Computed values

Formula & Symmetry & System & Functional & Result \\
\hline
FeCo3 & R-3m & - & DFT (r2SCAN) & formation energy -0.01 eV/atom \\
Co6Ga4Sn3Ge & #5 & - & DFT (r2SCAN) & average distance from Ge to its 12 nearest neighbors 2.707 Å; average distance from Sn to its 12 nearest neighbors 2.770 Å \\
MgCdSn2O6 & #146 & - & SevenNet-0 (machine-learned potential) & vt (polycrystal) 2.855 km s⁻¹; Debye temperature (elastic) 409.6 K \\
LuBiO4(010) & #15 & 10.9 Å film & DFT (PBEsol) & electron affinity χ 6.33 eV \\
Pt3S2Te4 & - & 2D form & DFT (r2SCAN) & electron affinity χ 4.32 eV \\
BaSrTe2(11-20) & #160 & 7.0 Å film & DFT (PBEsol) & surface energy per unit area 0.56 J m⁻² \\
Sc2Ir3Zn & P-3m1 & (10-10) surface, 11.5 Å film & DFT (PBEsol) & surface energy per unit area 2.26 J m⁻² \\
alpha-gallium oxide(0001) & #167 & 4.5 Å film & DFT (LDA) & surface energy per unit area 1.42 J m⁻² \\
MgScS2(11-20) & #166 & 9.0 Å film & DFT (PBEsol) & work function Φ 3.13 eV \\
KNaTl2Cl8 & #82 & - & hybrid DFT (HSE06) & computed bandgap energy 3.54 eV \\
CaPtAs & #187 & - & DFT (LDA) & near-Fermi-level density of states (DOS, window half-width ≈ 0.2 eV) 0.458 states/eV per atom; mean magnitude of the group velocity on the Fermi surface 6.023 10⁵ m/s \\
CdZn2Te3 & Cmc21 & - & DFT (r2SCAN) & unit-cell edge length a 13.25 Å; length of lattice vector b 7.654 Å; unit-cell parameter c 7.250 Å \\